Calculated properties

We ran r2SCAN on a defect pair of a substitutional Ca impurity at the Zr site and a substitutional Cl impurity at the O site in monoclinic zirconia (remark: the host may rearrange around Ca_Zr–Cl_O(+2); a lower state of Ca_Zr–Cl_O(+2) may be missing; the host may rearrange around Ca_Zr(0)) and found that its binding energy (positive if bound) for (Ca(Zr)-Cl(O))[2+] formed from Ca(Zr)[0] + Cl(O)[2+] is 1.01 eV.
When a defect pair of a substitutional Li impurity at the Al site and a substitutional Ti impurity at the Al site in wurtzite aluminum nitride is calculated with r2SCAN, the (+/0) charge transition level above the VBM is 0.15 eV, the (0/−) charge transition level above the VBM is 0.86 eV and the (−/2−) charge transition level above the VBM is 4.24 eV.
When ZrAg2CaF8 (100) [I-4] (top layer F, then F and 2 F, from the bulk band edges) is calculated with r2SCAN, the electron affinity χ is 3.46 eV.
When PbYb (100) [P4/mmm] (top layer a half-occupied layer of Pb, then Yb) is calculated with r2SCAN, the Pb surface-atom displacement along the outward normal, referenced to the slab center is -0.38 Å.
We ran r2SCAN+rVV10 on a random alloy of Cd0.875Ti0.125S [P63mc] and found that its mixing energy is 41.6 meV atom⁻¹, its solid-solution interaction parameter W is 0.760 eV per shared site, its net spin moment ms is 0.12 μB per atom, its ρ_calc is 4.56 g/cm3 and its excess volume relative to Vegard's law is 2.8 %.
We ran r2SCAN+rVV10 on SbSe2 (31-2) [C2/m] (top layer Se, then Se, Se and SbSe) and found that its surface energy σ is 0.34 J/m2.
We ran r2SCAN with HSE06 band edges on a missing Si atom in langasite-type NbAl3Ca3Si2O14 (remark: further charges may be stable) and found that its (3−/4−) charge transition level above the VBM is 3.98 eV and its (3−/4−) charge transition level below the CBM is 1.62 eV.
We ran r2SCAN with HSE06 band edges on a substitutional vanadium impurity at the Hf site in ZrHfCa2O6 [P21/c] and found that its zero-phonon energy for electron capture at a centre of charge +1 is 3.10 eV, its lattice reorganization energy λ (e⁻ capture, initial q = +1) is 0.91 eV, its average phonon energy for electron capture in charge state +1 is 80 meV, its lower-bound Huang-Rhys factor for capture of an electron by the defect with charge +1 is 11.3, its classical activation energy for non-radiative electron capture by a centre of charge +1 is 1.33 eV and its Eem (radiative e⁻ capture, initial charge +1) is 2.19 eV.
When the (001) surface of CuInSiTe4 [I-4] (ending in 2 Te over CuIn, from the bulk band edges) is calculated with r2SCAN+rVV10, the E_vac − E_VBM is 5.14 eV.
We ran HSE06 on the (101) surface of Cu2GaAlTe4 [I-42m] (ending in half a plane of Ga over Te, from the bulk band edges) and found that its E_vac − E_VBM is 5.41 eV.
When a defect pair of a substitutional Al impurity at the Ga site and a substitutional N impurity at the O site in IGZO (InGaZnO4) [P2/m] (an ordered alloy) is calculated with r2SCAN (remark: Al_Ga–N_O(+4) has rearranged away from the named sites; Al_Ga–N_O(+4) may not be converged), the (4+/2+) charge transition level above the VBM is 0.00 eV.
We ran r2SCAN with HSE06 band edges on a substitutional P impurity at the N site in CsN2H5 [Pnma] (site 4c at 0.14 0.25 0.38) and found that its (+/0) charge transition level above the VBM is 0.94 eV and its (+/0) charge transition level below the CBM is 2.99 eV.
When interstitial Bi in Bi2O2(SeO4) [Ccce] (in equilibrium with the phases into which the crystal would decompose) is calculated with r2SCAN with HSE06 band edges, the charge-state +3 formation energy (EF at the VB maximum) is -0.96 eV, the charge-state +2 formation energy (EF at the VB maximum) is 1.68 eV and the charge-state +1 formation energy (EF at the VB maximum) is 4.07 eV.
When a substitutional N impurity at the Te site in GaLaTe2 [P21/m] (site 2e at 0.7 0.25 0.42, in the growth that favours it most) is calculated with r2SCAN+rVV10 with HSE06 band edges, the charge-state 0 formation energy (EF at the VB maximum) is 3.27 eV and the charge-state -1 formation energy (EF at the VB maximum) is 3.28 eV.
We ran HSE06 on AlSc3O6 (10-11) [R-3] (top layer a half-occupied layer of Sc, then O and O, from the bulk band edges) and found that its electron affinity χ is 0.42 eV.
We ran HSE06 on Cu2SrBaO4 (001) [Amm2] (top layer O, then Ba, from the bulk band edges) and found that its E_vac − E_VBM is 3.39 eV.
When the O self-interstitial in In3PO4 [P63] is calculated with r2SCAN with HSE06 band edges (remark: further charges may be stable), the no. of unpaired e⁻ (charge 0) is 0.00, the no. of unpaired e⁻ (charge -1) is 1 and the no. of unpaired e⁻ (charge -2) is 0.00.
When the (001) surface of Co(C4H6N8)(N3)2 [P-1] (ending in N over H, from the bulk band edges) is calculated with r2SCAN+rVV10, the E_vac − E_VBM is 5.62 eV.
We ran r2SCAN+rVV10 on a configurationally random alloy of Sc2Te2.688Se0.312 [Fddd] and found that its mean first-shell distance R for Sc–Te pairs is 2.91 Å and its mean first-shell distance R for Sc–Se pairs is 2.74 Å.
We ran r2SCAN on cubic rubidium cadmium fluoride (110) [Pm-3m] (top layer a half-occupied layer of F, then RbCdF) and found that its average surface stress (fxx + fyy)/2 (positive in tension) is 0.3 N/m.
When a vacancy of Ge next to interstitial H in alpha-quartz GeO2 [P3121] is calculated with PBE0 (remark: v_Ge–H_i(-3) may not be converged; v_Ge–H_i can rearrange into a lower defect), the (−/3−) charge transition level above the VBM is 4.56 eV.
We ran r2SCAN+rVV10 with HSE06 band edges on a missing Mo atom in P-phase copper(I) tetrathiomolybdate and found that its no. of unpaired e⁻ (charge +1) is 1, its no. of unpaired e⁻ (charge 0) is 0.00 and its no. of unpaired e⁻ (charge -1) is 1.
We ran r2SCAN on a neutral missing O atom in Pd3CaBa2O6 [Fmmm] (site 32p at 0.19 0.12 0.4, O-rich) and found that its ΔEf without atomic relaxation is 3.58 eV and its Δμ_tot is 0.0 μB.
We ran r2SCAN on the (001) surface of Ca3YV4O12 [Pm] (ending in 2 O over Y and, on the other side, ending in 2 O over Ca, O, 2 V, O, Ca, 2 O and 2 O) and found that its average surface energy is 1.34 J/m2 and its directionally averaged mean tensile surface stress f is -0.3 N/m.